Pa$_{2}$O$_{2}$SeS$_{2}$ (R$\bar{3}$m)
functional: r²SCAN+rVV10 shifted to the HSE06 gap
refractive index at 589 nm (across c): 3.81
refractive index at 589 nm (along c): 3.53

La$_{2}$(C$_{4}$O$_{4}$)(SO$_{4}$)$_{2}$·4H$_{2}$O (P2$_{1}$/c)
functional: r²SCAN+rVV10 shifted to the HSE06 gap
refractive index at 589 nm (along b): 1.70
refractive index at 589 nm (at 24° from a): 1.74
refractive index at 589 nm (at 52° from c): 1.82

Mn$_{3}$(PO$_{4}$)$_{2}$ (P2$_{1}$/c)
functional: r²SCAN+U shifted to the HSE06 gap
refractive index at 589 nm (at 61° from c): 1.63
refractive index at 589 nm (along b): 1.66
refractive index at 589 nm (at 29° from a): 1.66

Ce$_{2}$YTiN$_{5}$ (Cmc2$_{1}$)
functional: r²SCAN shifted to the HSE06 gap
refractive index at 589 nm (along a): 3.45
refractive index at 589 nm (along b): 3.46
refractive index at 589 nm (along c): 3.33

InOsO$_{4}$ (P2$_{1}$/c)
functional: r²SCAN shifted to the HSE06 gap
refractive index at 589 nm (nearly perpendicular to the bc plane): 2.89
refractive index at 589 nm (along b): 3.34
refractive index at 589 nm (at 6° from c): 3.66

LiBiHfS$_{4}$ (Imma)
functional: r²SCAN shifted to the HSE06 gap
refractive index at 589 nm (along a): 3.10
refractive index at 589 nm (along b): 2.95
refractive index at 589 nm (along c): 3.07

KNaNbOF$_{5}$ (P4/nmm)
functional: r²SCAN shifted to the HSE06 gap
refractive index at 589 nm (across c): 1.45
refractive index at 589 nm (along c): 1.59

SrMgSe$_{2}$ (R$\bar{3}$m)
functional: r²SCAN+rVV10 shifted to the HSE06 gap
refractive index at 589 nm (across c): 2.45
refractive index at 589 nm (along c): 2.48

BaAg2SnSe2S2 (C2)
functional: r²SCAN+rVV10 shifted to the HSE06 gap
refractive index at 589 nm (perpendicular to the bc plane): 2.64
refractive index at 589 nm (along b): 2.90
refractive index at 589 nm (along c): 2.91

V$_{4}$O$_{5}$(PO$_{4}$)$_{2}$ (P1)
functional: r²SCAN+U shifted to the HSE06 gap
refractive index at 589 nm (at 31° from c): 2.22
refractive index at 589 nm (at 43° from a): 2.27
refractive index at 589 nm (at 45° from b): 2.38

Na$_{2}$CoH$_{5}$ (P4/mmm)
functional: r²SCAN shifted to the HSE06 gap
refractive index at 589 nm (across c): 1.82
refractive index at 589 nm (along c): 1.84

defect chalcopyrite HgGa$_{2}$S$_{4}$
functional: r²SCAN shifted to the HSE06 gap
refractive index at 589 nm (across c): 2.61
refractive index at 589 nm (along c): 2.56
measured: refractive index = 2.6112 (at 600.9 nm, in the basal plane, 298 K), refractive index = 2.5549 (at 600.9 nm, along c, 298 K)

PaOCl (R-3m)
functional: r²SCAN+rVV10 shifted to the HSE06 gap
refractive index at 589 nm (across c): 2.54
refractive index at 589 nm (along c): 3.18

FrCuThS$_{3}$ (Cmcm)
functional: r²SCAN+rVV10 shifted to the HSE06 gap
refractive index at 589 nm (along a): 2.48
refractive index at 589 nm (along b): 2.25
refractive index at 589 nm (along c): 2.50

RbCuF$_{5}$ (P4/mmm)
functional: r²SCAN shifted to the HSE06 gap
refractive index at 589 nm (across c): 1.84
refractive index at 589 nm (along c): 3.89

RbBiBe$_{2}$F$_{8}$ (R32)
functional: r²SCAN shifted to the HSE06 gap
refractive index at 589 nm (across c): 1.50
refractive index at 589 nm (along c): 1.51

Sr2CaWO6 (C2/m)
functional: r²SCAN shifted to the HSE06 gap
refractive index at 589 nm (along b): 2.05
refractive index at 589 nm (at 13° from a): 2.06
refractive index at 589 nm (at 48° from c): 2.07

NiP4O11 (P21/c)
functional: r²SCAN+U shifted to the HSE06 gap
refractive index at 589 nm (along b): 1.58
refractive index at 589 nm (nearly perpendicular to the ab plane): 1.59
refractive index at 589 nm (at 5° from a): 1.62

C$_{12}$H$_{12}$NO$_{2}$P (P2$_{1}$)
functional: r²SCAN+rVV10 shifted to the HSE06 gap
refractive index at 589 nm (at 19° from c): 1.69
refractive index at 589 nm (along b): 1.82
refractive index at 589 nm (at 34° from a): 1.85

KBi(SO4)Cl2 (P212121)
functional: r²SCAN shifted to the HSE06 gap
refractive index at 589 nm (along a): 1.78
refractive index at 589 nm (along b): 1.83
refractive index at 589 nm (along c): 1.85

ordered Cd$_{0.5}$Zn$_{0.5}$O (R3m)
functional: r²SCAN shifted to the HSE06 gap
refractive index at 589 nm (across c): 2.17
refractive index at 589 nm (along c): 2.33

SrBiO$_{2}$I (Cmcm)
functional: r²SCAN shifted to the HSE06 gap
refractive index at 589 nm (along a): 2.22
refractive index at 589 nm (along b): 2.13
refractive index at 589 nm (along c): 2.24

GeO$_{2}$N (Pm)
functional: r²SCAN+rVV10 shifted to the HSE06 gap
refractive index at 589 nm (at 16° from c): 1.61
refractive index at 589 nm (along b): 1.64
refractive index at 589 nm (at 31° from a): 1.68

PrOBr (P4/nmm)
functional: r²SCAN shifted to the HSE06 gap
refractive index at 589 nm (across c): 2.10
refractive index at 589 nm (along c): 2.04